When the reaction Al(CH3)F* → Al(CH3)* + F* on Mo(321) is calculated with harmonic transition-state theory on optB88-vdW//rev-vdW-DF2 (remark: the same calculation in rev-vdW-DF2 missed its lab check on barriers), the log10 k_fwd (s⁻¹) at 200 °C is 12.1, the log10 k_fwd (s⁻¹) at 300 °C is 12.2, the log10 k_fwd (s⁻¹) at 400 °C is 12.3 and the common logarithm of the rate constant of the back reaction in s⁻¹ per site, at 300 °C and unit coverages is 10.2.

When a neutral H atom interacting with a neutral Xe atom in vacuum (state: lowest found, energy reference: free atoms) is calculated with scalar-relativistic Hartree-Fock (remark: not checked against measurements), the interaction energy ΔE_int at 0.25 Å is 722.1 eV, the interaction energy ΔE_int at 0.3 Å is 487.7 eV, the interaction energy ΔE_int at 0.35 Å is 340.4 eV, the interaction energy ΔE_int at 0.4 Å is 245.8 eV, the interaction energy ΔE_int at 0.45 Å is 183.3 eV and the interaction energy ΔE_int at 0.5 Å is 140.5 eV.